HfPt4In [P21/m], neutral In-on-Hf antisite, 24-atom cell by vdW-DF-cx -> density of states N(E) averaged over approximately E$_F$ ± 0.4 eV 0.439 states/eV per atom
NbMo2Se4Te2, Cr substituting for Mo (next to 6 Se) in a sheet, 1 in 6 by HSE06 (remark: doubtful: the cells may differ in a second way, such as a distortion that only some of them made, so their differences needn't come from the stated change) -> density of states N(E) averaged over approximately E$_F$ ± 0.4 eV 0.264 states/eV per atom
CuRh$_2$Ge [Fm$\bar{3}$m], neutral Cu-on-Ge antisite defect (Cu$_{\mathrm{Ge}}$), 32 atoms/cell by OFR2 -> density of states N(E) averaged over approximately E$_F$ ± 0.4 eV 0.672 states/eV per atom
Ta3Sn [Pm-3n], Na substituting for Ta, 1 in 24 by PBEsol -> density of states N(E) averaged over approximately E$_F$ ± 0.4 eV 0.875 states/eV per atom
Ir$_2$RuNb [P4/mmm], Co atom occupying an Ir lattice site (Co$_{\mathrm{Ir}}$), on 1 of 16 sublattice sites by r2SCAN -> density of states N(E) averaged over approximately E$_F$ ± 0.4 eV 0.680 states/eV per atom
WUN$_4$ [P4/mmm] by r2SCAN+SOC -> density of states N(E) averaged over approximately E$_F$ ± 0.4 eV 0.340 states/eV per atom
Nb$_4$B$_2$SnGe [P$\bar{6}$m2], neutral Sn-on-Ge antisite defect (Sn$_{\mathrm{Ge}}$), 32 atoms/cell by PBEsol -> density of states N(E) averaged over approximately E$_F$ ± 0.4 eV 0.455 states/eV per atom
Cu$_2$NiPd$_3$ [P4/mmm] by vdW-DF2 -> density of states N(E) averaged over approximately E$_F$ ± 0.4 eV 0.933 states/eV per atom, spin polarization near the Fermi level -32.38 %, highest spin moment of any atom 0.790 μB
rhombohedral B$_{13}$C$_2$, Ga atom occupying a B lattice site (Ga$_{\mathrm{B}}$) (next to 5 B and 1 C), on 1 of 52 sublattice sites by LDA -> density of states N(E) averaged over approximately E$_F$ ± 0.4 eV 0.180 states/eV per atom
rhombohedral barium bismuthate, Y atom occupying a Ba lattice site (Y$_{\mathrm{Ba}}$), on 1 of 6 sublattice sites by PBEsol -> density of states N(E) averaged over approximately E$_F$ ± 0.4 eV 0.119 states/eV per atom
Ti$_3$ZrN [Pm$\bar{3}$m] by PBEsol -> density of states N(E) averaged over approximately E$_F$ ± 0.4 eV 0.941 states/eV per atom
V2Ir3Al [P4/mmm] by WC -> density of states N(E) averaged over approximately E$_F$ ± 0.4 eV 0.779 states/eV per atom